DFT results

- Zn2SeS (I-42d): r2SCAN+rVV10 formation energy per atom -0.9 eV per atom